DFT results

a mean-field microkinetic model on rev-vdW-DF2 (worse than guessing on published processes) gives thermally driven ALD of iridium on iridium (111) with Ir(C5H7O2)3, O2 and H2 dosed in that order (doses: 10 Pa for 2 s then 100 Pa for 10 s then 100 Pa for 10 s, with 5 s purges, acac: acetylacetonate) (remark: this model missed its lab check; the model has no sink for the precursor's carbon, so any that stays limits growth; self-limited growth) a net Ir growth per cycle (200 °C) of 0.91 atoms/nm² and a net Ir growth per cycle (300 °C) of 0.60 atoms/nm².